B4 ZnO, lithium-aluminum pair (Li_Zn–Al_Zn), charge state 0, Cs symmetry | HSE06 at r2SCAN's lattice | ⟨d(Al–O)⟩ over 4 O neighbors of the defect Al 1.788 Å | ⟨d(Li–O)⟩ over 3 O neighbors of the defect Li 1.948 Å
Sb interstitial in a-Hf41Si11N48, relaxed from the largest voids, site-averaged | DFT (r2SCAN) (remark: not checked against measurements; a learned potential made the glass) | solution energy relative to bulk Sb 1.03 eV
Ta2C in P-3m1, No. 164, osmium on the carbon site (Os_C) | DFT (r2SCAN) | Os Bader charge -1.87 e | local magnetic moment on Os 0 μ_B | V_rel 17.7 Å3 | minimum Os-Ta distance 2.32 Å
diamond cubic Si, indium-gold pair (In_Si–Au_Si), charge -1, spin 1/2, about Cs symmetry, nucleus: Si with 4 Si at 2.36 Å, 3.82 Å from the atom with the most spin, mean of 2 alike | hybrid DFT (HSE06) | integrated spin magnetization in the atom's Voronoi volume 0.030 electrons | atomic s spin population ρ_s (PAW sphere) 0.003 electrons | N_p↑ − N_p↓ in the atom's PAW sphere 0.011 electrons | atomic d spin population ρ_d (PAW sphere) 0.001 electrons
reaction Al(C2H5)(acac)* → Al(acac)* + C2H5* on Al/Ru-terminated RuAl(110), acac: acetylacetonate | rev-vdW-DF2 (remark: this method puts whole depositions too far uphill) | energy of reaction with all species adsorbed separately 0.26 eV
amorphous oxide of Ga and Zn in the atomic ratio 1:2, O atom (bonded to 2 Ga and 1 Zn at 1.84 to 1.91 Å), pristine, quenched model 4 | LAK on r2SCAN geometries (remark: such values missed their lab check; a learned potential made the glass) | nuclear quadrupole coupling constant C_Q of ¹⁷O 3.47 MHz
hydroxylated monoclinic HfO2(-111), with 2.3 terminal OH, 2.3 bridging OH and 2.3 H2O per nm², N atom (in C8H25N4Sn; bonded to 2 C and Sn, and to Hf of the surface) of reacted Sn(NMe2)4 (turned into C8H25N4Sn (with H from the slab, on Hf and O)), coverage 0.76 per nm² | r2SCAN ΔSCF on r2SCAN+rVV10 geometries (remark: its lab check passed, but had no case like this; other products may be lower) | N 1s binding energy (referenced to the vacuum level of the adsorbate-free surface, calibrated to one measured line) 402.95 eV
step C2H5* → CH3* + CH2* on the (131) surface of C54-TiSi2 (a < b < c) with Si/Ti termination | RPBE//rev-vdW-DF2 | forward activation barrier from the adsorbed reactant 1.26 eV
MFM capacitor at 0 V (ferroelectric: tetragonal P4mm PbZr0.5Ti0.5O3 (001), both electrodes: Au (001)), 16 cation planes thick, ending in (Zr,Ti)O2 below and PbO above, ordered alloy, fcc Au strained to fit the film, abrupt single-domain model, polarized away from the top interface | LDA on r2SCAN+rVV10 geometries (remark: the same calculation in HSE06 missed its lab check; sensitive to the k-mesh) | Φ_n (P pointing away from the interface) 2.02 eV | Φ_n (P pointing toward the interface) 0.49 eV | p-type SBH (polarization away from the interface) 0.34 eV | E_F − E_V at the interface that the polarisation points towards 1.87 eV
F on O's site in amorphous In-Ga-Zn oxide (In:Ga:Zn = 3:2:1), at an O site originally bonded to Ga at 1.97 Å, In at 2.12 Å, In at 2.19 Å, In at 2.22 Å | DD-PBE0 (remark: a learned potential made the glass; not checked against measurements; one site in one model) | Fermi level, counted upwards from the conduction band minimum, at which the ion takes two electrons and parts into a neutral O vacancy and a distant ion (charge +1) 0.39 eV
amorphous In-Zn oxide (In:Zn = 5:1), O atom (bonded to 3 In; 2.69 Å from the defect) at an O vacancy holding two H (charge 0; as two H on metals; the missing O was bonded to 3 In; nearest metals In at 1.8 Å, In at 2.3 Å, In at 2.4 Å, In at 3.1 Å and In at 3.3 Å) | DFT (r2SCAN) (remark: such values missed their lab check; a learned potential made the glass) | nuclear quadrupole coupling constant C_Q of ¹⁷O 4.73 MHz | asymmetry parameter η of the electric field gradient tensor 0.33
elementary step *N2H4 → 2 *NH2 on Ru(10-15) in the presence of 5.9 preadsorbed C2H5 species per nm², slab cell with a surface area of 1.35 nm² | harmonic transition-state theory on RPBE//rev-vdW-DF2 (remark: the layer has a lower arrangement that the search missed; the layer rearranges into a higher form than its reference, and a lower one may exist; the search may have missed a lower arrangement of the layer; any barrier to entering the layer is left out) | log10 of the reactive sticking probability at 300 °C, assuming no blocking by the layer -12.2
SiC in P63mc, No. 186, helium interstitial at the (0001)-plane quadruple Shockley fault (4SSF) with stacking sequence (4,4), 4H polytype, Zhdanov notation read towards the Si face, charge state 0 | HSE06 on r2SCAN geometries (VASP) (remark: not checked against measurements) | segregation energy at the lowest site near the fault centre, negative if bound -0.004 eV
vapor-phase ligand metathesis of IrCl(CO)3 with SiH2I2 giving IrI(CO)3 and SiH2ClI | ωB97M-V//ωB97X-D3(BJ) (remark: not checked against measurements) | heat of reaction ΔH at 298 K -49.1 kJ mol⁻¹ | reaction Gibbs energy Δ_rG at 100 °C and 1 bar -49.8 kJ mol⁻¹ | reaction Gibbs energy Δ_rG at 200 °C and 1 bar -50.0 kJ mol⁻¹ | reaction Gibbs energy Δ_rG at 300 °C and 1 bar -50.2 kJ mol⁻¹ | reaction Gibbs energy Δ_rG at 400 °C and 1 bar -50.3 kJ mol⁻¹
the reaction SiHCl3* → SiCl3* + H* on Si-terminated NbSi2(10-12) precovered with 9.1 Cl per nm², 1.53 nm² cell | rev-vdW-DF2 (remark: the layer has a lower arrangement that the search missed; the surface itself rearranges; counts from the reactant's rearranged layer; the top may be too high, as its layer is in a higher form than the reactant's; the search may have missed a lower arrangement of the layer; may include a further rebuilding of the surface) | r(Si···H) of the scissile bond in the transition structure 2.00 Å | ν_imag of the transition state (magnitude, slab frozen) 861 1/cm | net Bader charge on the adsorbate in the activated complex -0.43 e | ΔE_ZPE‡ for the forward reaction -0.09 eV
step Mo(OH)Cl4* → MoCl4* + OH* on the tetragonal polymorph of MoSi2, (110) facet, Mo/Si-terminated | optB88-vdW//rev-vdW-DF2 (remark: the same calculation in rev-vdW-DF2 missed its lab check) | forward activation barrier from the adsorbed reactant 0.81 eV